Calculations on aluminum antimonate (AlSbO$_{4}$) (P$\bar{4}$2$_{1}$m, no. 113) with r2SCAN yield a formation energy of -2.31 eV/atom.
With r2SCAN, we obtain for Ta$_{3}$W (Pm$\bar{3}$n, no. 223) a formation energy of 0.02 eV/atom.
When Bi2O3 (P21/c) is measured, the formation enthalpy is -576 kJ/mol (298 K). Calculations on bismuth oxide (Bi$_{2}$O$_{3}$) (P4$_{1}$2$_{1}$2, no. 92) with r2SCAN+rVV10 yield a formation energy of -1.32 eV/atom.
With r2SCAN+rVV10, we obtain for ScSiBi$_{4}$ (P4/nmm, no. 129) a formation energy of -0.08 eV/atom.